Compound  Symmetry  Functional  Result
Rh₄SnSb  Cmcm  r²SCAN  Sb 5s orbital occupancy per atom 1.5; antimony 5s band centre (filled states only, Fermi level at zero) -10.75 eV; Sb 5p orbital occupancy per atom 3.1; antimony 5p band centre (filled states only, Fermi level at zero) -4.90 eV
SrPb₂(BO₃)₂  P3̄  r²SCAN+rVV10  splitting of the top two valence bands 0.24 eV
barium aluminum borate difluoride  P6̄2c  r²SCAN  oxygen electric field gradient (V_zz) 6.52 ×10²¹ V/m²; η_Q(O) 0.29; unsigned quadrupole coupling constant (QCC) of O 4.04 MHz; highest-frequency O NQR line 1.19 MHz; fluorine electric field gradient (V_zz) 4.66 ×10²¹ V/m²; η_Q(F) 0.00
LaNi₂GaAs  P4/nmm  r²SCAN  orbital-resolved DOS at E_F for As 4p (eV⁻¹ per As atom) 0.32
RbYMnTe₃  Cmcm  r²SCAN+rVV10 shifted to the HSE06 gap  n(0) 2.52; optical dielectric constant 6.34; real part of the complex refractive index at 589 nm 2.85; optical anisotropy Δn in the long-wavelength limit 0.216; double refraction for 589 nm light 0.419; direct optical absorption onset E_onset at 1 μm⁻¹ 2.46 eV
Mg5Pt4Ag  P4/mmm  r²SCAN  ħω_p 6.55 eV; √⟨v_F²⟩ 10.8 ×10⁵ m/s; ρ_0 × λ 13.5 ×10⁻¹⁶ Ω m²; minimum plasma frequency 5.80 eV; maximum Drude plasma frequency 7.83 eV; ρλ product along the best axis 11.0 ×10⁻¹⁶ Ω m²
Cu₈Al₂Ge  C2/m  r²SCAN  Cu 3d orbital occupancy per atom 9.7; copper 3d band centre (filled states only, Fermi level at zero) -3.59 eV; Al 3p orbital occupancy per atom 2.7; aluminum 3p band centre (filled states only, Fermi level at zero) -4.30 eV; Ge 4s orbital occupancy per atom 1.6; germanium 4s band centre (filled states only, Fermi level at zero) -9.22 eV
Sr2Co(SeO3)2Cl2  P21/c  r²SCAN+U  largest spin magnetic moment in an atom-centered sphere 2.62 Bohr magnetons; energy difference E_non-AM − E_AM between the most stable non-altermagnetic and altermagnetic orders -2.4 meV per magnetic atom
NaV₃O₆  P1̄  r²SCAN+U  nearest-neighbour bond length d(V–O) 1.75 Å; nearest-neighbour bond length d(Na–O) 2.26 Å
Cs₂La₂PaS₆  C2/m  HSE06  calculated minimum direct energy gap 1.99 eV
Li4HoEr3S8  R-3m  r²SCAN  volume per atom 20.0 Å³ per atom
Sc₄SbPTe₂  P2/m  r²SCAN  bulk modulus K 74 GPa
PaRuPH  P4/nmm  r²SCAN  P 3p orbital occupancy per atom 3.2; phosphorus 3p band centre (filled states only, Fermi level at zero) -4.75 eV; H 1s orbital occupancy per atom 0.9; hydrogen 1s band centre (filled states only, Fermi level at zero) -5.34 eV
C₁₆H₂₀N₂O₂  P1  r²SCAN+rVV10  calculated minimum direct energy gap 4.44 eV
CaRh3Si2  Imma  r²SCAN  volume per atom 15.9 Å³ per atom
LaCu₃Pd₄O₁₂  Im3̄  r²SCAN  formation energy per atom -1.00 eV/atom
Pr₄C₂Cl₅  Immm  r²SCAN  mean atoms-in-molecules (AIM) charge on Pr 1.74 e; mean atoms-in-molecules (AIM) charge on C -1.42 e; mean atoms-in-molecules (AIM) charge on Cl -0.82 e
Li4NiSi2O7  P1  r²SCAN+U  Ni 3d orbital occupancy per atom 8.2; nickel 3d band centre (filled states only, valence band top at zero) -2.54 eV; Si 3p orbital occupancy per atom 0.9; silicon 3p band centre (filled states only, valence band top at zero) -4.11 eV; O 2p orbital occupancy per atom 5.2; oxygen 2p band centre (filled states only, valence band top at zero) -2.50 eV
NpIBr₃  Pmma  r²SCAN+rVV10  CBM effective mass 15.00 m₀
Bi₂Cu₂O₂SeS  P4mm  r²SCAN  in-plane (ab) hole effective mass 0.89 m₀; c-axis hole effective mass 2.6 m₀
Ca₂Rh₂Tl₃  C2/m  r²SCAN  calcium electric field gradient (V_zz) -2.78 ×10²¹ V/m²; η_Q(Ca) 0.14; unsigned quadrupole coupling constant (QCC) of Ca 2.75 MHz; highest-frequency Ca NQR line 0.587 MHz; rhodium electric field gradient (V_zz) -6.71 ×10²¹ V/m²; η_Q(Rh) 0.75
YInSe₃  R3m  r²SCAN+rVV10  yttrium electric field gradient (V_zz) 1.72 ×10²¹ V/m²; η_Q(Y) 0.00; indium electric field gradient (V_zz) -4.71 ×10²¹ V/m²; η_Q(In) 0.00; unsigned quadrupole coupling constant (QCC) of In 88.0 MHz; highest-frequency In NQR line 14.7 MHz
HfZr₅  Cmmm  r²SCAN  Hf 5d orbital occupancy per atom 3.0; hafnium 5d band centre (filled states only, Fermi level at zero) -1.45 eV; Zr 4d orbital occupancy per atom 3.1; zirconium 4d band centre (filled states only, Fermi level at zero) -1.41 eV
In₂SnO₅  Cmcm  r²SCAN  average Bader volume of Sn 10.6 Å³; average Bader volume of In 12.6 Å³; average Bader volume of O 15.4 Å³